First-principles data

1. initially clean Mo(110) surface with N at a coverage of 1.2 × 10¹⁴ cm⁻², recoil ejection of MoN from the surface, kick along the outward normal to the group MoN as a whole with ligands that it shared with its neighbours, which has 10 Mo-Mo and 3 N-Mo bonds to the surface and whose Mo lies 1.10 Å below the highest atom, 0.84 nm² cell at 0 K: DFT-r2SCAN mean length of its Mo-Mo bonds to the surface (before the kick) 2.88 Å, mean length of its N-Mo bonds to the surface (before the kick) 2.13 Å, Mo-N bond length within the group (before the kick) 2.48 Å, total Bader charge of the group (before the kick) -1.00 e, Bader charge of the kicked Mo (before the kick) 0.14 e, mean Bader charge of the Mo bonded to it (before the kick) 0.07 e